r2SCAN with semicore states gives a Zn atom (bonded to 6 O at 2.02 to 2.36 Å) in amorphous InGaZnO4 (quenched structure 5, no defects) (remark: such values missed their lab check; a learned potential made the glass) a ⁶⁷Zn C_Q of 16.3 MHz.